{"compound": "polar orthorhombic (Pca21) Hf0.5Zr0.5O2 with Ce on 9.38% of the cation sites", "system": "stress-free, one quasi-random Zr15Hf14Ce3O64 cell, lowest unconstrained path found for polarization reversal in 32 formula units", "method": "HSE06 on r2SCAN+rVV10 geometries", "remark": "the saddle is unconfirmed", "computed energy gap (at the transition state) [eV]": 4.00}
{"compound": "O-deficient orthorhombic Pca2_1 ZrO2 with uncompensated vacancies on 4.69% of the O sites", "system": "stress-free, Zr32O61 cell, uniform polarization reversal with oxygen crossing the cation planes, through Pbcm", "method": "HSE06 on r2SCAN+rVV10 geometries", "computed energy gap (at the transition state) [eV]": 2.46}